## amorphous InGaZnO₄, O atom (bonded to 1 In, 1 Ga and 2 Zn at 1.90 to 2.19 Å), undefected host, quenched structure no. 1
r2SCAN with semicore states results
remark: such values missed their lab check; a learned potential made the glass
quadrupole coupling C_Q of ¹⁷O: 2.38 MHz